Calculated properties

gaseous Ga(SMe)3 | PBE0-D3(BJ) | Ga-S bond length (central atom to ligand) 2.182 Å | IAO atomic charge at the Ga center 0.48 e | atoms-in-molecules (AIM) charge of the central Ga atom 1.24 e
gaseous Ga(SH)⁺, doublet, cation of: (sulfanyl)gallium | ωB97X-D3(BJ) | Ga–S interatomic distance 2.217 Å